{"formula": "vacuum-separated HfO₂ (010) slab containing 6 cation planes and constructed from the non-centrosymmetric orthorhombic structure (space group Pca2_1)", "case": "polar axis c, 2×1 cell, bare, doped with 2 N for O and 1 O vacancy per 53 Å² cell, dopants in the outermost cation layer at the face with the higher vacuum level before doping", "xc": "LDA on r²SCAN+rVV10 geometries", "remark": "the same calculation in r2SCAN+rVV10 missed its lab check; the doped film is only metastable with the dopants in the middle; includes a rearrangement of a face with the dopants in the middle", "E_seg relative to the film center (negative favors segregation) [eV per N]": -0.128}
{"formula": "vacuum-separated Hf₀.₅Zr₀.₅O₂ (100) slab containing 6 cation planes and constructed from the non-centrosymmetric orthorhombic structure (space group Pca2_1)", "case": "polar axis c, Hf and Zr in alternate planes, 1×2 cell, bare, doped with 1 N for O and 1 F for O per 51 Å² cell, dopants in the second cation layer at the face with the lower vacuum level before doping", "xc": "one-shot HSE06 on r²SCAN+rVV10 orbitals and geometries", "remark": "the same calculation in r2SCAN+rVV10 missed its lab check; the doped film is only metastable; the doped film is only metastable with the dopants in the middle", "E_seg relative to the film center (negative favors segregation) [eV per N]": -0.082}